Calculated properties

According to HSE06+D3, thiogallate-type cadmium thioaluminate has a ΔHf of -1.1 eV/atom.